Rh(CO)2 adsorbed on Rh(111) precovered with 2.5 I per nm², 1.57 nm² cell | optB88-vdW//rev-vdW-DF2 (remark: the same calculation in rev-vdW-DF2 missed its lab check on clean surfaces; a ligand is bound by another atom than usual) | formation energy referenced to solid Rh and gas-phase CH4, H2O and H2: 2.39 eV
O at an interstitial site near the interface between the WS2 monolayer and its amorphous HfO2 overlayer, 0.3 Å into the monolayer WS2 from interface 1, bonded to 3 Hf at charge +1, bonded to 3 Hf at charge -2, Fermi level at the VBM of monolayer WS2, against O2 molecules | r²SCAN+rVV10 (remark: one site in one model; includes a wider rearrangement of the stack; the defect moves or rebonds away from this site; not converged with the cell's size; not checked against measurements) | E^f (q = 0): -0.73 eV
interstitial carbon close to the interface of nitridated SiO2 on the polar faces of 4H-SiC, 0.6 Å into the amorphous SiO2 from interface 2, the C face, (000-1), of 4H-SiC against nitrided SiO2, bonded to 1 C + 1 O at charge +2, bonded to 1 C + 1 O + 1 Si at charge -2, Fermi level at the VBM of 4H-SiC, against graphite | r²SCAN (remark: one site in one model; includes a wider rearrangement of the stack; not checked against measurements) | E^f (q = +1): 2.20 eV | E^f (q = 0): 2.17 eV
Al_Ga near the a-Al2O3/a-InGaZnO4 interface, 4.0 Å into the amorphous InGaZnO4 from interface 1, at a site bonded to 4 O, Fermi level at the VBM of amorphous InGaZnO4, against fcc Al and α-Ga | r²SCAN (remark: one site in one model; not checked against measurements) | E^f (q = 0): -2.83 eV
interstitial H near the interface of amorphous ZrO2 on amorphous Al2O3, 5.8 Å into the amorphous ZrO2 from interface 2, bonded to 1 O at charge +1, bonded to 2 Zr at charge -1, Fermi level at the VBM of amorphous ZrO2, against H2 molecules | HISS (remark: one site in one model; the H stays a proton, with its electrons on the stack's own atoms; not checked against measurements) | E^f (q = 0): 1.51 eV
NH2NH adsorbed on Ir(211) precovered with 1.8 CH2CHCH2 per nm², 1.09 nm² cell | r²SCAN+rVV10//rev-vdW-DF2 (remark: the same calculation in rev-vdW-DF2 missed its lab check on clean surfaces) | reaction energy of formation from gaseous NH3 and gaseous H2: 0.35 eV | change in E_ads with respect to the pristine surface (positive = less strongly bound): 0.35 eV
CH3CHOH on CH2CHCH2/Ru(0001) at a precoverage of 2.9 CH2CHCH2/nm², periodic surface cell of 1.02 square nanometres | rev-vdW-DF2 (remark: this method missed its lab check on clean surfaces) | energy of formation from CH4(g), H2O(g) and H2(g): 1.43 eV | change in E_ads with respect to the pristine surface (positive = less strongly bound): 0.20 eV
interstitial H near the Si3N4/Si(111) interface, 1.3 Å into the amorphous Si3N4 from interface 2, bonded to 1 N at charge +1, bonded to 1 N at charge -1, Fermi level at the VBM of Si, against H2 molecules | HISS (remark: one site in one model; its rebonding leaves an atom further out short of a bond; the H stays a proton, with its electrons on the stack's own atoms; not converged with the cell's size; not checked against measurements) | E^f (q = -1): 1.86 eV
interstitial O near SiO2 on Si-strained Si0.75Ge0.25(110), 9.2 Å into the Si0.75Ge0.25 from interface 2, bonded to 2 Si at charge 0, Fermi level at the VBM of Si0.75Ge0.25, against O2 molecules | HISS (remark: one site in one model; not checked against measurements) | E^f (q = 0): -2.92 eV
atomic H adsorbed on Al-terminated θ-CuAl2(001) precovered with 2.2 Me-amd per nm², 1.83 nm² cell, Me-amd: N,N'-dimethylacetamidinate | r²SCAN+rVV10//rev-vdW-DF2 (remark: the same calculation in rev-vdW-DF2 missed its lab check on clean surfaces; the layer has a lower arrangement that the search missed) | formation energy referenced to gas-phase H2: -0.26 eV